r²SCAN run on Na3As-type Na3P finished: P 3p orbital occupancy per atom = 4.8, DOS-weighted average of E − E_VBM over occupied P 3p states = -0.81 eV